We ran WC on tetragonal Sr₂TeSe₂ in I4/mmm and found that its calculated energy gap is 0.6 eV. When tetragonal intermetallic Ca₅Pb₄Al in P4/mmm is calculated with r2SCAN, the calculated energy gap is 0.0 eV. When SeO2 in P21 is calculated with QSGW, the calculated energy gap is 5.7 eV. We ran HSE12s on Ni2AuCuSn4 in P312 and found that its calculated energy gap is 0.0 eV. We ran LDA on tetragonal niobium rhodium aluminum antimonide Nb₂Rh₂AlSb in I4̄2d (remark: doubtful: the gap is so narrow that the bands may be crossed or inverted) and found that its calculated energy gap is 0.1 eV. When trigonal Ga₃AlSe₃S in P3m1 (at 3 GPa) is calculated with HSE06+D3(BJ), the calculated energy gap is 1.5 eV. When tetragonal strontium ruthenium sulfide Sr₂RuS₄ in I4/mmm is calculated with PBEsol+DMFT, the calculated energy gap is 0.0 eV. We ran LDA on ScGe2BiS5 in R3m and found that its calculated energy gap is 0.0 eV. When triclinic C₄H₅NO₄Se in P1̄ is calculated with r2SCAN+D3(BJ), the calculated energy gap is 3.0 eV. We ran vdW-DF2 on hexagonal TiSiC₂ in P6₃mc (+1.5% uniaxial strain along [11-20]) and found that its calculated energy gap is 1.3 eV. We ran HSE06 on MgSn3PbSe5 in Cm and found that its calculated energy gap is 0.4 eV. When C12H30I4N2 in C2/m (at 6 GPa) is calculated with HSE06, the calculated energy gap is 2.5 eV.